formula & space group & functional & result & experiment \\
\hline
rhombohedral Be11 La2 Ni6 & R-3m & r²SCAN & mass per unit volume 5.69 g cm⁻³; energy relative to the most stable decomposition products 126 meV/atom; cohesion energy 4.29 eV per atom; DOS(E_F) 0.50 per eV per atom & - \\
orthorhombic Cr1 H1 O2 & Pmn21 & r²SCAN & mass per unit volume 4.53 g cm⁻³; energy relative to the most stable decomposition products -8 meV/atom; cohesion energy 4.81 eV per atom & Cr1 H1 O2 (bracewellite, Pnma): density = 4.286 g/cm³ (calculated from X-ray cell) \\
ZrHgZn & P63/mmc & GGA-PBEsol & calculated bandgap 0.00 eV & - \\
trigonal Ba2 F12 K2 V3 & P-3 & r²SCAN+U & ΔH_f -3.37 eV per atom & - \\